With PBEsol, we obtain for InAl4P2Sb3 (space group Cm) a vL (polycrystal) of 4.996 km s⁻¹, a transverse sound velocity vt of the polycrystalline aggregate of 2.763 km s⁻¹ and a ΘD (elastic) of 309.0 K.
With PBEsol, we obtain for SnAuPd2Ag2 (space group P1, #1) a vL (polycrystal) of 3.984 km s⁻¹, a transverse sound velocity vt of the polycrystalline aggregate of 1.730 km s⁻¹ and a ΘD (elastic) of 228.2 K.
Calculations on Lu3K3Se4S2 (space group C2/m, #12) with PBEsol yield a vL (polycrystal) of 3.762 km s⁻¹, a transverse sound velocity vt of the polycrystalline aggregate of 2.179 km s⁻¹ and a ΘD (elastic) of 242.0 K.
Calculations on Ta2Zr2CN (space group P2/m, #10) with PBEsol yield a vL (polycrystal) of 5.402 km s⁻¹, a transverse sound velocity vt of the polycrystalline aggregate of 2.851 km s⁻¹ and a ΘD (elastic) of 387.5 K.
With PBEsol, we obtain for Al3As2Sb (space group Cmc21) a vL (polycrystal) of 5.288 km s⁻¹, a transverse sound velocity vt of the polycrystalline aggregate of 2.934 km s⁻¹ and a ΘD (elastic) of 333.6 K.
Calculations on BiHgBaRb (space group F-43m, #216) with PET-MAD-S 1.6 (machine-learned potential) yield a vL (polycrystal) of 2.437 km s⁻¹, a transverse sound velocity vt of the polycrystalline aggregate of 1.408 km s⁻¹ and a ΘD (elastic) of 136.6 K.
Calculations on AlCu4Sc (space group F-43m, #216) with PET-MAD-S 1.6 (machine-learned potential) yield a vL (polycrystal) of 5.423 km s⁻¹, a transverse sound velocity vt of the polycrystalline aggregate of 3.004 km s⁻¹ and a ΘD (elastic) of 417.0 K.
Calculations on GaAl3NbZr (space group R3m, #160) with PBEsol yield a vL (polycrystal) of 6.738 km s⁻¹, a transverse sound velocity vt of the polycrystalline aggregate of 4.047 km s⁻¹ and a ΘD (elastic) of 526.7 K.